Calculated properties

Calculations on beta-Mn-type Al2Mo3C with PBEsol yield a mass density of 7.41 g/cc, an E_compound − E_competing phases of 53 meV/atom and a density of states at the Fermi level of 0.64 per eV per atom. Calculations on Sn15Cd8TiMg8P32 (P-4) with HSEsol yield a mass density of 4.15 g/cc. With r²SCAN+rVV10, we obtain for potassium magnesium bismuth telluride (KMg2BiTe) (Pnma) a mass density of 4.24 g/cc, an E_compound − E_competing phases of -3 meV/atom and a cohesive energy (E_coh) of 2.71 eV per atom. With r2SCAN, we obtain for DyRh2Ge2 (I4/mmm) a mass density of 9.86 g/cc, an E_compound − E_competing phases of -30 meV/atom and a density of states at the Fermi level of 0.48 per eV per atom. Calculations on CsSm2CuSe4 (Cmcm) with r²SCAN+rVV10 yield a mass density of 6.02 g/cc and an E_compound − E_competing phases of -17 meV/atom. Calculations on GdTa3O9 (P21/m) with r2SCAN yield a mass density of 8.58 g/cc, an E_compound − E_competing phases of -1 meV/atom and a cohesive energy (E_coh) of 7.41 eV per atom. With PBEsol, we obtain for Ti4GaGe3Sb3Te (P-4m2) a mass density of 7.29 g/cc, an E_compound − E_competing phases of 12 meV/atom and a density of states at the Fermi level of 0.49 per eV per atom. With r2SCAN, we obtain for Si3N4 (P2/m) a mass density of 2.85 g/cc and a cohesive energy (E_coh) of 5.92 eV per atom. In experiments on Si3N4 (α, P31c), the cohesive energy is 3993.2 kJ/mol. In experiments on Si3N4 (β, P63/m), the density is 3.1 g/cm³ (ceramic, hot-pressed). With r²SCAN+rVV10, we obtain for MoNb5Sb4Te10 (Fmm2) a mass density of 8.10 g/cc, an E_compound − E_competing phases of 47 meV/atom, a cohesive energy (E_coh) of 4.21 eV per atom and a density of states at the Fermi level of 0.26 per eV per atom. Calculations on CuAlTe2 (I-42d) with PBEsol yield a mass density of 5.35 g/cc. Measurements on it find a density of 5.47 g/cm³ (chalcopyrite, 298 K). Calculations on sodium barium oxide (NaBa4O4) (I4/m) with r2SCAN yield a mass density of 4.95 g/cc, an E_compound − E_competing phases of 116 meV/atom and a cohesive energy (E_coh) of 4.62 eV per atom. With r2SCAN, we obtain for Ni2RuRe3O12 (Cmmm) a mass density of 8.40 g/cc, an E_compound − E_competing phases of 39 meV/atom, a cohesive energy (E_coh) of 5.52 eV per atom and a density of states at the Fermi level of 0.12 per eV per atom. Calculations on AgTaWS4 (Cmcm) with r²SCAN+rVV10 yield a mass density of 7.47 g/cc, an E_compound − E_competing phases of 35 meV/atom and a cohesive energy (E_coh) of 5.48 eV per atom. With r2SCAN, we obtain for barium calcium hydride (BaCaH4) (P21/c) a mass density of 3.30 g/cc, an E_compound − E_competing phases of 28 meV/atom and a cohesive energy (E_coh) of 2.87 eV per atom. Calculations on Sr3B2N4 (P212121) with r2SCAN yield a mass density of 3.86 g/cc, an E_compound − E_competing phases of -119 meV/atom and a cohesive energy (E_coh) of 5.39 eV per atom. When Sr3B2N4 (α, cubic, Im-3m) is measured, the density is 3.8 g/cm³ (calculated from X-ray cell). With r2SCAN, we obtain for calcium niobium oxide (CaNbO3) (P-1) a mass density of 4.61 g/cc, an E_compound − E_competing phases of 98 meV/atom and a cohesive energy (E_coh) of 6.43 eV per atom.